DFT results

Calculations on SrSnS$_2$ (Cm) (lattice parameters set to SrSnSe$_2$ values) with HSE yield a calculated band gap of 1.41 eV.
Calculations on Mg3BN3 (P63/mmc) (+3% uniaxial strain along [1-100], other dimensions held) with GGA-PBEsol (remark: without LO-TO splitting) yield a highest zone-center phonon of 1792 cm⁻¹.